DFT (PBEsol) predicts that Nb₅Ga in P2/m (+1.5% uniaxial strain along [100], other dimensions held) (remark: doubtful: it relaxed to a cell whose proportions differ from the given one's by over 8%; without LO-TO splitting) has a highest zone-center phonon frequency of 235 cm-1.
r2SCAN meta-GGA predicts that PtMn in P4/mmm (+1.5% biaxial strain in the (110) plane) has a net magnetic moment of 0.0 μB/atom.
DFT (PBEsol) gives CrMn2Ga in Fm-3m (remark: doubtful) a density of states within about 0.2 eV of the Fermi level of 0.788 states/eV per atom, a mean Fermi velocity of 2.211 10⁵ m/s, a spin polarisation near the Fermi level of -74.70 %, a shear modulus (Hill average) of 96.02 GPa, a Young's modulus (Hill average) of 252.1 GPa and an elastic constant C11 of 311.7 GPa.
HSE06 hybrid DFT gives CaCo₃SnGe in P-6m2 (on the lattice of CaRh3SnGe) a calculated band gap of 0.0 eV.